{"formula": "the reaction TaCp(CO)4* → Ta(CO)4* + (Cp)* on Si-terminated TaSi2(10-12)", "xc": "rev-vdW-DF2", "remark": "the surface itself rearranges; DFT didn't follow the whole path", "stretched Ta-C bond length in the TS geometry (bond breaking) [Å]": 2.46, "transition-state imaginary-mode wavenumber with immobile slab atoms, sign dropped [cm-1]": 45, "net atomic Bader charges summed over the adsorbate in the transition state [e]": -1.53, "ZPVE correction to the forward barrier height [eV]": -0.08}
{"formula": "reaction TaCpN(CO)* → TaCpN* + CO* on N-terminated ε-TaN(10-11)", "xc": "rev-vdW-DF2", "stretched Ta-C bond length in the TS geometry (bond breaking) [Å]": 3.38, "transition-state imaginary-mode wavenumber with immobile slab atoms, sign dropped [cm-1]": 185, "net atomic Bader charges summed over the adsorbate in the transition state [e]": -1.10, "ZPVE correction to the forward barrier height [eV]": -0.04}
{"formula": "H* + Ta(CH3)I4* → CH4* + TaI4* on Al-terminated Al3Ta(110)", "xc": "rev-vdW-DF2", "stretched Ta-C bond length in the TS geometry (bond breaking) [Å]": 2.42, "carbon-hydrogen distance in the activated complex (bond being formed) [Å]": 1.42, "transition-state imaginary-mode wavenumber with immobile slab atoms, sign dropped [cm-1]": 781, "net atomic Bader charges summed over the adsorbate in the transition state [e]": -1.72, "ZPVE correction to the forward barrier height [eV]": 0.00}